Computed values

* NbOI2-structured monolayer NbOBr2, at +2% strain along the metal-oxygen chain axis with the other axis held, uniform polarization reversal at fixed lattice: r2SCAN meta-GGA (remark: not checked against measurements) ferroelectric switching barrier 96.12 meV per 8-atom cell